Computed values

At the DFT-HSE06 level, rhombohedral barium hexafluoroiridate(IV) [R-3] shows a calculated smallest valence-to-conduction band separation at the same k-point of 2.24 eV. At the DFT-HSE06 level, NiScGaO4 [Imma] shows a calculated smallest valence-to-conduction band separation at the same k-point of 4.06 eV. At the DFT-r2SCAN level, rhombohedral K$_2$NpTa$_3$O$_{12}$ [R-3m] shows a calculated smallest valence-to-conduction band separation at the same k-point of 0.95 eV and a bandgap calculated with spin–orbit coupling (SOC) of 0.79 eV. According to DFT-HSE06, rhombohedral Ag$_2$MnTeO$_6$ [R3] has a calculated smallest valence-to-conduction band separation at the same k-point of 2.59 eV and a bandgap calculated with spin–orbit coupling (SOC) of 2.44 eV. At the r2SCAN+U level, trigonal RbNaNpBr$_6$ [P-31c] shows a calculated smallest valence-to-conduction band separation at the same k-point of 2.13 eV and a bandgap calculated with spin–orbit coupling (SOC) of 1.99 eV. At the DFT-HSE06 level, orthorhombic CuHgSCl [Pmma] shows a calculated smallest valence-to-conduction band separation at the same k-point of 2.16 eV, a bandgap calculated with spin–orbit coupling (SOC) of 2.06 eV and a calculated smallest direct gap including spin–orbit coupling (SOC) of 2.16 eV. Experiment gives CuHgSCl (orthorhombic) a band gap of 1.52 eV (298 K). At the DFT-HSE06 level, K2PbUBr8 [P2/m] shows a calculated smallest valence-to-conduction band separation at the same k-point of 2.58 eV. According to DFT-HSE06, orthorhombic V(OH)F [P2$_1$2$_1$2$_1$] has a calculated smallest valence-to-conduction band separation at the same k-point of 3.51 eV. According to DFT-HSE06, monoclinic RbCoCrF$_6$ [C2/m] has a calculated smallest valence-to-conduction band separation at the same k-point of 3.75 eV. According to DFT-HSE06, C10H10F2N6O6 [P21/c] has a calculated smallest valence-to-conduction band separation at the same k-point of 4.33 eV and a bandgap calculated with spin–orbit coupling (SOC) of 4.32 eV. According to DFT-HSE06, Ca6N3HI2 [P-3m1] has a calculated smallest valence-to-conduction band separation at the same k-point of 3.33 eV, a bandgap calculated with spin–orbit coupling (SOC) of 2.87 eV and a calculated smallest direct gap including spin–orbit coupling (SOC) of 3.31 eV. At the DFT-HSE06 level, monoclinic tricobalt tetrasulfide [C2/m] shows a calculated smallest valence-to-conduction band separation at the same k-point of 1.30 eV. At the DFT-HSE06 level, Cu3(TeO3)2Cl2 [C2/m] shows a calculated smallest valence-to-conduction band separation at the same k-point of 3.40 eV and a bandgap calculated with spin–orbit coupling (SOC) of 3.18 eV. At the DFT-HSE06 level, FeGeSe [P21/c] shows a calculated smallest valence-to-conduction band separation at the same k-point of 1.52 eV and a bandgap calculated with spin–orbit coupling (SOC) of 1.35 eV. According to DFT-HSE06, RbBeScSe3 [P21/m] has a calculated smallest valence-to-conduction band separation at the same k-point of 2.52 eV and a bandgap calculated with spin–orbit coupling (SOC) of 2.43 eV. At the DFT-HSE06 level, In4AsP3 [Amm2] shows a calculated smallest valence-to-conduction band separation at the same k-point of 1.11 eV and a bandgap calculated with spin–orbit coupling (SOC) of 1.06 eV.